DFT results

- Nb8Mn5Fe3 in Pm-3m: HSE06 theoretical band gap 0.00 eV
- V3Cr in P4/mmm, Mn substituting for Cr, 1 in 8: PBEsol density of states within about 0.4 eV of the Fermi level 1.306 states/eV per atom
- MgNbPt2 in P4/mmm: PET-OMat-S (machine-learned potential) bulk modulus 158 GPa
- AuCu2 in I4/mmm, (110) facet, 6.5 Å thick: HSE06 theoretical band gap 0.00 eV
- Ti6PdSn in Pm-3, neutral Ti-on-Sn antisite (Ti(Sn)), supercell size: 32 atoms: PBEsol density of states within about 0.4 eV of the Fermi level 1.334 states/eV per atom
- Ti4AuSbN2 in P-6m2: r²SCAN lattice constant a 3.131 Å, lattice constant c 13.12 Å
- SrMg2Zn2Ge2 in R-3m, Sb at the Ge position (Sb(Ge)), 1 in every 8 substituted: r²SCAN (remark: doubtful: it includes the strain energy of another functional's geometry) substitution energy 0.20 eV
- CuHg2AlTe4 in Pmn21, Sn at the Al position (Sn(Al)), 1 in every 4 substituted: r²SCAN lattice constant a 8.928 Å, lattice constant b 7.754 Å, lattice constant c 7.360 Å, mean distance from the doped site to its 4 nearest neighbours 2.911 Å, change in volume per atom 2.223 %